When a sheet of Al2In3GaTe2Se4 is calculated with HSE06@PBE (remark: doubtful), the ionization potential is 5.9 eV.
We ran DFT (PBEsol) on a (010) slab of Cd3HgTe4 (Cm) (6.9 Å thick film) and found that its surface energy is 0.2 J/m².
We ran DFT (PBEsol) on ScVNi3N5 (Amm2) and found that its density is 4.147 g/cm³, its mean distance to the nearest neighbour is 1.780 Å, its lattice constant a is 3.186 Å, its lattice constant b is 9.165 Å, its lattice constant c is 9.378 Å and its mean distance from V to its 3 nearest neighbours is 1.799 Å.
When a (11-20) slab of Si2GeSn (P3m1) (8.1-Å-thick slab passivated with hydrogen) is calculated with DFT-LDA (remark: doubtful: it includes the strain energy of another functional's geometry), the surface energy relative to the bulk and H2 molecules is 0.070 J/m².
When Te_Cu^{0} in RbLiCu2Te2 (P-3m1) (supercell of 24 atoms) is calculated with PBE+D3(BJ) (remark: doubtful: the moment doesn't fit the electron count, so bands are partly filled on this k-mesh), the net spin moment of the cell is 0.522 μB and the largest spin moment on one atom is 0.073 μB.
When V_O^{0} (next to 1 Hf and 1 Zr) in Hf3ZrO8 (I-42m) (supercell of 24 atoms) is calculated with DFT (PBE), the largest shift of a host atom is 0.273 Å.
We ran DFT (PBEsol) on a (100) slab of PdSeS (Pca21) (5.7 Å thick film) and found that its work function is 4.9 eV.
When a (100) slab of FeB-type TiSi (Pnma) (12.8 Å thick film) is calculated with DFT-LDA, the work function is 3.2 eV.
When RhAl3 (P4/mmm) is calculated with DFT-LDA (remark: doubtful: it includes the strain energy of another functional's geometry), the formation energy is -0.5 eV per atom.
We ran DFT (PBE) on a neutral Sc vacancy (site 2 of 2) in Sc4AlInN6 (C2/m) (24-atom cell) and found that its mean outward shift of the defect site's first shell of neighbours is 0.151 Å and its largest shift of a host atom is 0.182 Å.
We ran DFT (PBE) on CdNi2O4 (Fd-3m) and found that its net magnetic moment is 0.3 μB per atom.
When NbW3S2Se6 (P3m1) is calculated with GFN1-xTB (tight binding), the density of states within about 0.4 eV of the Fermi level is 0.363 states/eV per atom.